| Crystal | Symmetry | System | Theory | Result |
|---|---|---|---|---|
| VGeSb(100) | P4/nmm | 7.2 Å thick | HSEsol | magnetic moment per atom 0.34 Bohr magnetons per atom |
| CoAlF6(10-10) | R-3 | 4.3 Å thick | HSE | magnetic moment per atom 0.50 Bohr magnetons per atom |
| CaAuZn2 | - | (010)-oriented film, thickness ≈ 10 Å, indices referred to the ordered cell, Mg substituted for the outermost Ca | r²SCAN | work function Φ 3.75 eV |
| orthorhombic silicon diselenide | - | Mn replacing Si (Mn(Si)), 1 in every 12 substituted | r²SCAN+D3(BJ) | net μ_spin per cell 3 Bohr magnetons; largest single-site spin moment (m_max) 3.282 Bohr magnetons |